Calculated properties

We ran r²SCAN on an I substitutional on P (I_P) in zinc-blende AlP in F-43m and found that its N_unpaired (q = +2) is 0.0, its N_unpaired (q = +1) is 1, its N_unpaired (q = 0) is 0.0 and its on-site magnetic moment of I in the +1 charge state, integrated over the PAW sphere is 0.00 Bohr magnetons.